Q: What does TM give for alpha-V3S (remark: doubtful: it includes the strain energy of another functional's geometry)?
A: The formation energy is -0.6 eV/atom.

Q: What does r2SCAN give for AlPO4 in No. 181 (+1% (0001) biaxial strain)?
A: The electron effective mass is 0.54 m_e.

Q: What does HISS+SOC give for Pt5AgSi in No. 123?
A: The computed band gap is 0.0 eV.

Q: What does HSE06 give for MoBr3 in No. 221 (remark: not the ground state; doubtful: the result may owe much to the strain of another method's geometry)?
A: The magnetic moment is 0.8 μB/atom.

Task: estimate the r²SCAN+D3(BJ) result for FeN3O3Br in No. 186 (P = 3 GPa).
Answer: volume 15 Å³/atom

Q: What does MACE-MPA-0 (machine-learned potential) give for KLaTi2O6 in No. 225?
A: The formation energy is -3.1 eV/atom.

Task: estimate the PBEsol result for TaMnGe in No. 189.
Answer: magnetic moment 0.2 μB/atom

Q: What does PBEsol give for CsAlF4 in P4/mbm (on the lattice of RbAlF4)?
A: The static dielectric constant is 6.

Task: estimate the evGW@r²SCAN result for ordered AlI0.5Br0.5 in No. 12.
Answer: computed band gap 1.7 eV

Q: What does PBEsol give for Cu2CoI4 in No. 42 (+2.25% equibiaxial strain in (001), other strain components zero)?
A: The magnetic moment is 0.0 μB/atom.

Task: estimate the PBEsol result for TiCo2Al5 in No. 139.
Answer: volume 13 Å³/atom

Q: What does AFQMC give for CHN in I4mm?
A: The cohesive energy is 4.650 eV/atom.

Task: estimate the r2SCAN result for Mg2HgS2Te in No. 119.
Answer: electron effective mass 0.21 m_e

Task: estimate the PBEsol result for Li3NbS2Se2 in Cmm2.
Answer: computed band gap 2.4 eV

Task: estimate the mBJ result for Cd4MnS4Se in No. 82 (spin-polarized, FM).
Answer: largest spin moment on one atom 4.277 μB

Q: What does AK13 give for MgHg2S2Se in No. 5?
A: The computed smallest direct gap is 2.070 eV.